First-principles data

DFT (r2SCAN) predicts that the Mn interstitial (Mn_i) in monoclinic ordered Sc0.125Al0.875N [Cm, no. 8] (an ordered alloy) (remark: a lower state may be missing) has an on-site magnetic moment of Mn in the +3 charge state, integrated over the PAW sphere of 1.78 Bohr magnetons, an on-site magnetic moment of Mn in the +2 charge state, integrated over the PAW sphere of 0.94 Bohr magnetons and an on-site magnetic moment of Mn in the -1 charge state, integrated over the PAW sphere of 2.50 Bohr magnetons.